tetragonal In<sub>8</sub>MgSr (P4/m, no. 83) by r2SCAN → minimum plasma frequency over all directions 5.30 eV, largest plasma energy ħω_p along any direction 5.93 eV, rms group velocity of electrons at the Fermi energy 8.16 10⁵ m/s, ρλ 14.2 10⁻¹⁶ Ω m², ρλ along the best axis 12.7 10⁻¹⁶ Ω m², ρλ along the worst axis 15.0 10⁻¹⁶ Ω m²
Cs3Ta3O6(BO3)2 (P31m) by r2SCAN → magnetic moment 0.00 Bohr magnetons per atom
orthorhombic CuP<sub>4</sub>Si<sub>3</sub> (Pmm2, no. 25) by r2SCAN → heat of formation -0.14 eV atom⁻¹
SrO (Pm-3m) by a calculation of effective masses (r2SCAN on HSE06's structure, without spin-orbit coupling) → hole effective mass in the lightest direction 0.97 m₀, effective hole mass m<sub>h</sub>* along the direction of largest mass 0.97 m₀, splitting between the top two valence bands at the VBM 1.22 eV, smallest splitting between the lowest and next conduction bands near the conduction band minimum 0.00 eV, smallest separation ΔE<sub>min</sub> to the next band for near-edge hole states 0.00 eV
monoclinic AlCr<sub>3</sub>Si<sub>5</sub> (C2, no. 5) by r2SCAN → largest atomic magnetic moment 0.43 μB, saturation magnetization 0.11 T, absolute spin polarisation at the Fermi level 96 %, energy change from FM to the most stable non-FM ordering 4 meV per magnetic atom
CaMgMo3O8 (P63mc) by r2SCAN → heat of formation -2.46 eV atom⁻¹
orthorhombic Ag<sub>2</sub>Nb<sub>3</sub>S<sub>6</sub>Te (Amm2, no. 38) by r2SCAN, for the best-conducting or the mean polarisation → lowest plasmon energy (best-conducting or mean polarization) 0.71 eV
TlBa2NbO6 (Fm-3m) by r2SCAN → magnetic moment 0.00 Bohr magnetons per atom